Simulation summary

| Compound | Symmetry | System | Method | Remark | Isotropic ²⁷Al HFCC [MHz] | ²⁷Al dipolar hyperfine coupling b (A∥ = a_iso + 2b) [MHz] |
|---|---|---|---|---|---|---|
| α-Al₂O₃ | - | rhodium dopant on an aluminum site, charge +1, spin 1/2, about C1 symmetry, nucleus: Al with 6 O at 1.82 to 2.05 Å, 2.7 Å from the atom with the most spin | DD-PBE0 on HSE06 geometries | the isotropic part lacks core polarization | 5.91 | 1.28 |
| wurtzite AlN | P63mc | Ga on Al's site next to a vacancy of Al, charge 0, spin 3/2, about Cs symmetry, nucleus: Al with 4 N at 1.86 to 1.89 Å, 1.86 Å from the atom with the most spin, mean of 2 alike, the lower in isotropic coupling's size of 2 such | r2SCAN on HSE06 geometries | the isotropic part lacks core polarization | -8.12 | 0.33 |